{"formula": "ScPO4", "sg": "I-4", "case": "at the lattice parameters of AlPO4", "xc": "r²SCAN", "softest optical mode frequency at q = 0 (negative if unstable) [1/cm]": 106.4}
{"formula": "Co2NiSn6", "sg": "P-3m1", "xc": "SevenNet-0 (machine-learned potential)", "softest optical mode frequency at q = 0 (negative if unstable) [1/cm]": 49.16}
{"formula": "Al4P3As", "sg": "Amm2", "case": "at the lattice parameters of Ga4P3As", "xc": "GGA-PBE", "softest optical mode frequency at q = 0 (negative if unstable) [1/cm]": 86.82, "direction-averaged optical dielectric constant": 8.437, "long-wavelength refractive index n∞ averaged over polarisation directions": 2.905}
{"formula": "SnO2", "sg": "P6222", "xc": "GGA-PBEsol", "softest optical mode frequency at q = 0 (negative if unstable) [1/cm]": -94.60, "direction-averaged optical dielectric constant": 3.056, "observed": "SnO2 (P42/mnm): electronic permittivity = 4.1 (approximate value)"}
{"formula": "B2NP", "sg": "P3m1", "case": "ε_biax = +2% in the (11-20) plane, all other strains zero", "xc": "GFN1-xTB (tight binding)", "softest optical mode frequency at q = 0 (negative if unstable) [1/cm]": 272.6}
{"formula": "MgZnGe2O6", "sg": "R3", "xc": "rigid-ion Morse (force field)", "softest optical mode frequency at q = 0 (negative if unstable) [1/cm]": 168.8}
{"formula": "TaVN2", "sg": "Pmm2", "xc": "GGA-PBE", "softest optical mode frequency at q = 0 (negative if unstable) [1/cm]": 236.2}
{"formula": "WFeB8", "sg": "C2/m", "xc": "PET-OMat-S (machine-learned potential)", "softest optical mode frequency at q = 0 (negative if unstable) [1/cm]": 181.7}
{"formula": "baddeleyite-type TiO2", "sg": "P21/c", "xc": "GGA-PBEsol", "softest optical mode frequency at q = 0 (negative if unstable) [1/cm]": 137.4}
{"formula": "IrCu", "sg": "R-3m", "xc": "PET-OMAD-S (machine-learned potential)", "softest optical mode frequency at q = 0 (negative if unstable) [1/cm]": 131.8}
{"formula": "RhCo", "sg": "Cmmm", "xc": "PET-OMat-S (machine-learned potential)", "softest optical mode frequency at q = 0 (negative if unstable) [1/cm]": -161.0}
{"formula": "PtNiCu", "sg": "P3m1", "xc": "EAM (force field)", "softest optical mode frequency at q = 0 (negative if unstable) [1/cm]": 75.30}
{"formula": "AlSb", "sg": "Pmmn", "case": "ε_biax = +1.6% in the (100) plane, all other strains zero", "xc": "GGA-PBEsol", "softest optical mode frequency at q = 0 (negative if unstable) [1/cm]": 23.59}
{"formula": "NbZrGe2O8", "sg": "P-4m2", "xc": "MACE-MPA-0 (machine-learned potential)", "softest optical mode frequency at q = 0 (negative if unstable) [1/cm]": -103.4}
{"formula": "VAuZn2", "sg": "P4/mmm", "xc": "PET-OMat-S (machine-learned potential)", "softest optical mode frequency at q = 0 (negative if unstable) [1/cm]": 64.17}
{"formula": "LaLuCO", "sg": "R3m", "case": "[0001] axis strained by +3%, remaining dimensions unchanged", "xc": "SevenNet-0 (machine-learned potential)", "softest optical mode frequency at q = 0 (negative if unstable) [1/cm]": 79.78}
{"formula": "LaZnSbS", "sg": "P4/nmm", "xc": "SevenNet-l3i5 (machine-learned potential)", "remark": "doubtful: it relaxed to a cell whose proportions differ from the given one's by over 8%", "softest optical mode frequency at q = 0 (negative if unstable) [1/cm]": 43.30}
{"formula": "AlB2-type HfB2", "sg": "P6/mmm", "case": "+2.4% biaxial strain in the (0001) plane, other dimensions held", "xc": "PW91", "softest optical mode frequency at q = 0 (negative if unstable) [1/cm]": 410.3}
{"formula": "Ca2TiSnO6", "sg": "P4/mmm", "xc": "GGA-PBEsol", "softest optical mode frequency at q = 0 (negative if unstable) [1/cm]": -157.7}
{"formula": "GeSi11", "sg": "Pmm2", "case": "+2% [010] uniaxial strain", "xc": "MACE-MPA-0 (machine-learned potential)", "softest optical mode frequency at q = 0 (negative if unstable) [1/cm]": 90.15}
{"formula": "B2Te5", "sg": "I4/m", "xc": "PET-OMAD-S (machine-learned potential)", "softest optical mode frequency at q = 0 (negative if unstable) [1/cm]": 78.80}
{"formula": "BaHf2W2S6", "sg": "P4/mmm", "xc": "PET-OMAD-S (machine-learned potential)", "softest optical mode frequency at q = 0 (negative if unstable) [1/cm]": -75.60}
{"formula": "SnGeO4", "sg": "Cmmm", "case": "[010]–[001] shear strain: +0.75%", "xc": "SevenNet-0 (machine-learned potential)", "softest optical mode frequency at q = 0 (negative if unstable) [1/cm]": 133.6}
{"formula": "CsKCl2", "sg": "R-3m", "xc": "GGA-PBEsol", "softest optical mode frequency at q = 0 (negative if unstable) [1/cm]": 68.95, "direction-averaged optical dielectric constant": 2.472, "long-wavelength refractive index n∞ averaged over polarisation directions": 1.572, "refractive index difference ne − no": 0.003}
{"formula": "SiSn", "sg": "Pmma", "case": "ε_biax = -3.6% in the (100) plane, all other strains zero", "xc": "PET-MAD-S 1.6 (machine-learned potential)", "softest optical mode frequency at q = 0 (negative if unstable) [1/cm]": 65.77}
{"formula": "Pb8Sb4OH2", "sg": "I4/mmm", "xc": "MACE-MPA-0 (machine-learned potential)", "softest optical mode frequency at q = 0 (negative if unstable) [1/cm]": -133.4}
{"formula": "hcp Pd", "sg": "P63/mmc", "case": "+2% biaxial strain in the (10-10) plane", "xc": "GFN1-xTB (tight binding)", "softest optical mode frequency at q = 0 (negative if unstable) [1/cm]": 50.67}
{"formula": "rhombohedral LaOF", "xc": "PET-OMat-S (machine-learned potential)", "softest optical mode frequency at q = 0 (negative if unstable) [1/cm]": 97.69}
{"formula": "MoSTe", "sg": "R3m", "xc": "vdW-DF-cx", "softest optical mode frequency at q = 0 (negative if unstable) [1/cm]": 161.5}
{"formula": "In3BP4", "sg": "P-43m", "xc": "GFN1-xTB (tight binding)", "softest optical mode frequency at q = 0 (negative if unstable) [1/cm]": 50.18}
{"formula": "BaCaF4", "sg": "P4/mmm", "case": "at the lattice parameters of BaSrF4", "xc": "GGA-PBE", "softest optical mode frequency at q = 0 (negative if unstable) [1/cm]": 42.81, "direction-averaged optical dielectric constant": 2.259, "long-wavelength refractive index n∞ averaged over polarisation directions": 1.503, "refractive index difference ne − no": 0.002}
{"formula": "Sn3Si3C4Ge2", "sg": "P3m1", "xc": "PET-MAD-S 1.6 (machine-learned potential)", "softest optical mode frequency at q = 0 (negative if unstable) [1/cm]": 31.36}